1. chalcopyrite CuGaTe$_{2}$: TASK calculated direct gap E$_{g}$,dir 1.088 eV; vs measured: band gap 1.23 eV (chalcopyrite)
2. Cl1 Na2 O6 Sc1 (R$\bar{3}$, #148): HSE06 calculated direct gap E$_{g}$,dir 3.168 eV